Calculations on the etch step F2(g) → F (on a further Si) + F (on the site's neighbour Si and a further Si), with the surface's Si-Si parted (the first reaction of F2 near the C-Si back bond of (*Si)2CF2; once the site has reacted with 1 F2; C in place of the reacting Si atom) on fluorine-passivated Si(100)-2×1 surface with one fluorine atom on each dimer atom (lateral cell size: 1.18 nm²) with r2SCAN+rVV10 yield a change in outward dipole moment per cell from the initial surface to the adsorbed products of -0.01 e Å.